First-principles data

* Sn$_3$PtBa (I4mm): HSE06 (remark: without LO-TO splitting) maximum zone-center phonon frequency (no LO-TO splitting) 171 cm-1
* Cu$_2$PdY$_3$ (P4/mmm): PBEsol enthalpy of formation -0.43 eV/atom
* NbHfCSi (Pmn2$_1$): v2-sregTM density of states within about 0.2 eV of the Fermi energy 0.495 states/eV per atom
* TiRhCu2 (I4/mmm): PET-OMAD-S (machine-learned potential) bulk modulus B 176 GPa